Calculated properties

r²SCAN+rVV10 predicts that monoclinic Li2ThCl8 (space group C2/m) has an E_f of -1.87 eV atom⁻¹.

DFT (r2SCAN) predicts that rhombohedral Ca3LaNi8 (space group R3m) has a log-log slope of magnetic moment versus volume of 10.2 and an inverse volume compressibility of 101 GPa.

DFT (r2SCAN) gives tetragonal Ta2VIr (space group P4_2/mmc) a partial DOS of Ta 5d states at E_F per eV and Ta atom of 0.33, a partial DOS of V 3d states at E_F per eV and V atom of 0.71 and a partial DOS of Ir 5d states at E_F per eV and Ir atom of 0.23.

DFT (r2SCAN) predicts that orthorhombic Y2W3O12 (space group Pbcn) has an EFG V_zz (Y) of 1.93 ×10²¹ V/m² and a quadrupole asymmetry parameter for yttrium of 0.29.

DFT (r2SCAN) gives monoclinic RbLiOs2O8 (space group C2/m) a paramagnetic Curie temperature θ_p of -14 K.

DFT (r2SCAN) predicts that tetragonal Ni7Si2Sb (space group I4/mmm) has an imaginary dielectric function ε_2 (interband only) at 0.5 eV of 75, an imaginary dielectric function ε_2 (interband only) at 0.75 eV of 46, an imaginary dielectric function ε_2 (interband only) at 1 eV of 29, an imaginary dielectric function ε_2 (interband only) at 1.25 eV of 31, an imaginary dielectric function ε_2 (interband only) at 1.5 eV of 27 and an imaginary dielectric function ε_2 (interband only) at 2 eV of 18.

r²SCAN+U+rVV10 gives KTiI3 (space group P1) a hole effective mass along the a axis of 2.0 mₑ, an effective mass of holes along c* of 28 mₑ and a b-axis hole mass m_h,b of 41 mₑ.

hybrid DFT (HSE06) predicts that SrCoWO6 (space group C2) has a calculated minimum vertical gap between the valence and conduction bands of 3.17 eV and a calculated SOC-corrected band gap of 3.03 eV.

r²SCAN+rVV10 gives rhombohedral Ca3GeCl8 (space group R-3m) an unsigned quadrupole coupling constant (QCC) of Ge of 7.44 MHz and a highest Ge NQR frequency of 1.24 MHz.

DFT (r2SCAN) gives cubic Sr2MgSn (space group Fm-3m) a K_0 of 28 GPa.

r²SCAN+rVV10 gives C8H14N4O6P2 (space group P-1) an average volume per atom of 9.0 Å^3/atom.

DFT (r2SCAN) predicts that monoclinic LiPbSbS3 (space group P2_1/m) has an E_hull of 86 meV per atom, a cohesive energy E_c of 3.30 eV atom⁻¹, a mass density of 5.01 g/cm^3 and a ΔE_f with SOC of -0.620 eV atom⁻¹.

r²SCAN+rVV10 gives monoclinic NaLiInBr3 (space group P2_1/m) a m_e*[010] of 0.42 mₑ, an electron mass 2° off the [101] direction of 0.53 mₑ and an electron mass 3° off the [10−1] direction of 1.8 mₑ.

DFT (r2SCAN) gives triclinic Bi4Ta2O11 (space group P-1) an oxygen 2p occupation number per atom of 5.0 and a mean energy of the filled oxygen 2p states measured from the valence band edge of -2.69 eV.

r²SCAN+rVV10 predicts that orthorhombic Cs2PtP2 (space group Cmcm) has an average Bader charge of Cs of 0.74 e, an average Bader charge of Pt of -0.44 e and an average Bader charge of P of -0.52 e.

r²SCAN+rVV10 predicts that cubic RbK2As (space group Fm-3m) has an E_hull of 0.0 meV per atom, a cohesive energy E_c of 1.89 eV atom⁻¹ and a mass density of 3.02 g/cm^3.

DFT (r2SCAN) predicts that tetragonal TiRh5Al4 (space group P4/mmm) has an imaginary dielectric function ε_2 (interband only) at 0.5 eV of 49, an imaginary dielectric function ε_2 (interband only) at 0.75 eV of 37, an imaginary dielectric function ε_2 (interband only) at 1 eV of 41, an imaginary dielectric function ε_2 (interband only) at 1.25 eV of 22, an imaginary dielectric function ε_2 (interband only) at 1.5 eV of 20 and an imaginary dielectric function ε_2 (interband only) at 2 eV of 17.

DFT (r2SCAN) gives hexagonal Co7B3 (space group P6_3mc) a log-log slope of magnetic moment versus volume of 0.88 and an inverse volume compressibility of 249 GPa.

DFT (r2SCAN) predicts that tetragonal Na2NpGeO6 (space group P4_2/m) has a magnetization of 0.084 T.

DFT (r2SCAN) predicts that hexagonal Zr3Fe3GaGe2 (space group P-62m) has a mean Zr Bader volume of 14.5 Å³, a mean Fe Bader volume of 15.0 Å³, a mean Ga Bader volume of 16.8 Å³ and a mean Ge Bader volume of 21.0 Å³.

DFT (r2SCAN) gives cubic Mo6AlGe (space group Pm-3) a colour parameter L* of 81, a CIELAB a* of -1, a color parameter b* of 1 and a chroma C* of 2.

DFT (r2SCAN) predicts that tetragonal CrCoRh6 (space group P4/mmm) has an average volume per atom of 13.4 Å^3/atom.

DFT (r2SCAN) predicts that Sr3Pd7Cu2 (space group R-3m) has an E_f of -0.53 eV atom⁻¹.

r²SCAN+rVV10 predicts that rhombohedral CsICl2 (space group R-3m) has a calculated E_gap of 2.46 eV.

DFT (r2SCAN) predicts that V12Rh3Ir (space group Pmmm) has a calculated E_gap of 0.00 eV.

DFT (r2SCAN) predicts that cubic ScCu4Sn (space group F-43m) (remark: elastically unstable) has a mass density of 7.95 g/cm^3.

r²SCAN+U shifted to the HSE06 gap predicts that monoclinic CaV3O5 (space group P2_1/m) has a refractive index at 589 nm at 24° to the c axis of 0.56, a refractive index n_b at 589 nm of 1.56 and an index of refraction at 589 nm along a principal axis tilted 40° from a of 2.27.

r²SCAN+rVV10 gives SrPbSe2 (space group P4/mmm) an average electron effective mass of 0.18 mₑ.

hybrid DFT (HSE06) predicts that monoclinic OsSe2 (space group C2/m) has a calculated minimum vertical gap between the valence and conduction bands of 1.27 eV, a calculated SOC-corrected band gap of 0.95 eV and a calculated SOC-corrected minimum direct gap of 1.15 eV.

r²SCAN+rVV10 gives C6H15N3OP2 (space group P-3) a K/G of 1.82, a v_l of 3.84 km s⁻¹, a transverse speed of sound of 2.16 km s⁻¹, an average elastic wave velocity v_m of 2.41 km s⁻¹, a Debye temperature (Θ_D) of 349 K and a minimum phonon thermal conductivity of 1.1 W/mK.

r²SCAN+rVV10 gives monoclinic CuCdBr4 (space group P2_1/c) a closest Cu–Br contact distance of 2.45 Å and a closest Cd–Br contact distance of 2.72 Å.

DFT (r2SCAN) gives tetragonal Y2Pt9Ga (space group P4/mmm) a rigidity modulus of 68.3 GPa, an elastic modulus of 184 GPa, a Poisson coefficient of 0.35, a mass density of 16.9 g/cm^3, an inverse volume compressibility of 200 GPa and a universal anisotropy index A^U of 0.35.